DFT results

At the r2SCAN level, a neutral O vacancy in LaIr$_2$O$_6$ (P$\bar{3}$1m, #162) (periodic cell with 27 atoms) shows a mean density of states in a window of roughly ±0.4 eV centred on E$_F$ of 0.482 states/eV per atom, an electron spin polarization in an energy window around E$_F$ of -36.44 %, a total magnetization of the cell of 8.939 Bohr magnetons and a maximum site-projected spin moment of 0.744 Bohr magnetons.